Computed values

| formula | system | functional | remark | (+3/+1) charge transition level above the VBM of amorphous InGaZn$_4$O$_7$ [eV] |
|---|---|---|---|---|
| germanium substituting for zinc together with added hydrogen near the amorphous Al$_2$O$_3$/amorphous InGaZn$_4$O$_7$ interface | in the amorphous InGaZn$_4$O$_7$, 2.3 Å away from interface 1 | TASK | one site in one model; the glass itself may hold the carrier; includes a wider rearrangement of the stack; its depth differs with its charge; the same calculation in HSE06 missed its lab check | 1.47 |